First-principles data

[PBEsol on HSE06 geometries] diamond cubic Si [Fd-3m], B–Mn defect pair (B_Si–Mn_i), q = 0, S = 2, approx. Cs point group: N↑ − N↓ summed over all B atoms = 0.09 electrons, N↑ − N↓ summed over all Mn atoms = 2.97 electrons, N↑ − N↓ summed over all Si atoms = 0.94 electrons
[DD-PBE0 on HSE06 geometries] alpha-quartz SiO2 [P3221], B–B defect pair (B_Si–B_Si), spin-1/2 center with charge -1 and roughly C1 symmetry: N↑ − N↓ summed over all B atoms = -0.02 electrons, N↑ − N↓ summed over all O atoms = 1.02 electrons, N↑ − N↓ summed over all Si atoms = 0.00 electrons
[PBEsol on HSE06 geometries] c-BN, boron–nitrogen divacancy (V_B–V_N), +2 charge state, spin-1, near-C_3v symmetry: N↑ − N↓ summed over all B atoms = 0.04 electrons, N↑ − N↓ summed over all N atoms = 1.96 electrons
[r2SCAN on HSE06 geometries] 4H-SiC [P63mc], B–B defect pair (B_Si–B_Si), 4H phase, net charge -1, total spin 1/2, both on silicon h sites, approximate point group C1: N↑ − N↓ summed over all B atoms = 0.03 electrons, N↑ − N↓ summed over all C atoms = 0.91 electrons, N↑ − N↓ summed over all Si atoms = 0.06 electrons
[DD-PBE0 on HSE06 geometries] β-Si3N4 [P63/m], B on Si's site next to P on Si's site, charge -1, spin 1/2, about C1 symmetry (remark: this charge is never the stable one): N↑ − N↓ summed over all B atoms = 0.06 electrons, N↑ − N↓ summed over all N atoms = 0.36 electrons, N↑ − N↓ summed over all P atoms = 0.36 electrons, N↑ − N↓ summed over all Si atoms = 0.22 electrons